Calculated properties

According to PBE+D3(BJ), HfZrCl6 [P-31m] has a theoretical band gap of 0.00 eV.
At the BLYP level, nitrogen incorporated on the oxygen sublattice (next to 2 Al and 2 In) in rhombohedral Al1 In1 O3 [R32, no. 155] (dopant: N, 16.7%) shows a net spin moment of the cell of 1 μB and a largest spin moment on one atom of 0.574 μB.
At the HSE06@PBE level, a neutral cadmium-site vacancy in monoclinic Ag1 C1 Cd2 Cl1 [Pm, no. 6] (supercell of 30 atoms) (remark: doubtful) shows a theoretical widest gap near the Fermi level of 0.873 eV.
At the AM05 level, ruthenium incorporated on the chromium sublattice (site 2 of 4) in trigonal Cr4 Hf1 N6 Ta1 [P3m1, no. 156] (dopant: Ru, 25%) (remark: not the ground state) shows a density of states within about 0.4 eV of the Fermi level of 0.653 states/eV per atom, a spin polarisation near the Fermi level of 16.28 %, a net spin moment of the cell of 5.749 μB and a largest spin moment on one atom of 1.956 μB.
According to DFT-PBEsol, a tetragonal Al1 Th2(101) slab [I4/mcm, no. 140] (6.7-Å-thick slab) has a density of states within about 0.2 eV of the Fermi level of 1.421 states/eV per atom.
At the PET-OMAD-S (machine-learned potential) level, an orthorhombic N4 Ti7 Zr1(010) slab [Amm2, no. 38] (10.5-Å-thick slab) shows a surface energy of 2.20 J/m².
According to DFT-PBE, trigonal lutetium(III) fluoride [P-3c1, no. 165] has a formation energy of -3.92 eV per atom. In the lab, LuF3 (orthorhombic, Pnma) shows a formation enthalpy of -1680 kJ/mol (298 K).
At the DFT (LDA) level, the (10-10) surface of wurtzite GaN [P63mc] (5.6 Å film) (remark: doubtful: it includes the strain energy of another functional's geometry) shows a surface energy of 1.86 J/m².